DFT results

| compound | case | functional | remark | ⁷¹Ga quadrupolar coupling constant C_Q [MHz] |
|---|---|---|---|---|
| a-InGaZnO4 | Ga atom (bonded to 4 O; 3.61 Å from the defect) at an O vacancy (charge 0; the missing O was bonded to 1 In, 1 Ga and 1 Zn; nearest metals In at 1.6 Å, Ga at 1.7 Å, Zn at 2.2 Å, Zn at 3.0 Å and Ga at 3.6 Å) | LAK on r2SCAN geometries | such values missed their lab check; a learned potential made the glass | -13.6 |